Simulation summary

| Crystal | Symmetry | System | Theory | Result |
|---|---|---|---|---|
| AuCuInGaTe4 | I-4 | - | PET-OMAD-S (machine-learned potential) | softest optical mode frequency at q = 0 (negative if unstable) 29.84 cm^-1 |
| ordered AlP0.25As0.75 | R3m | at 6 GPa | DFT-r2SCAN | softest optical mode frequency at q = 0 (negative if unstable) 61.85 cm^-1; average lattice thermal conductivity at 300 K 64.02 W m⁻¹ K⁻¹; phonon thermal conductivity perpendicular to the c-axis at 300 K 70.20 W m⁻¹ K⁻¹; Tr(κL)/3 at 300 K with zero isotopic mass variance 64.02 W m⁻¹ K⁻¹ |
| BeZn3Se2STe | Cm | - | DFT-r2SCAN | softest optical mode frequency at q = 0 (negative if unstable) 72.95 cm^-1 |
| MnBeZn2O4 | I-42m | -2.4% uniaxial strain along [110], other dimensions held | DFT-HSE06 | softest optical mode frequency at q = 0 (negative if unstable) 148.9 cm^-1 |
| CuGe2As3 | Cc | - | DFT-PBEsol | softest optical mode frequency at q = 0 (negative if unstable) 53.50 cm^-1 |
| ordered Ti2Ga0.5Al0.5N | P-6m2 | - | DFT-PBEsol | softest optical mode frequency at q = 0 (negative if unstable) 105.3 cm^-1; 300 K lattice-scattering resistivity in the basal plane 19.30 μΩ cm; phonon-limited resistivity along the c axis at 300 K 26.86 μΩ cm; λ 0.276; electron MFP at 300 K 7.921 nm |
| ZrMo2Se8 | C2/m | - | rVV10 | softest optical mode frequency at q = 0 (negative if unstable) -58.32 cm^-1 |
| Hf3Ag | P4/mmm | - | HSE12s | softest optical mode frequency at q = 0 (negative if unstable) 85.67 cm^-1 |
| La4N3 | Pm-3m | - | PET-MAD-S 1.6 (machine-learned potential) | softest optical mode frequency at q = 0 (negative if unstable) 94.69 cm^-1 |
| ZrGe2CuN | P4/mmm | - | PET-OMAD-S (machine-learned potential) | softest optical mode frequency at q = 0 (negative if unstable) -325.5 cm^-1 |
| SrAl2O4 | Pnma | - | DFT-PBEsol | softest optical mode frequency at q = 0 (negative if unstable) 103.1 cm^-1 |
| C15 TiCo2 | - | +3.6% shear strain between [001] and [110] | PET-MAD-S 1.6 (machine-learned potential) | softest optical mode frequency at q = 0 (negative if unstable) 23.34 cm^-1 |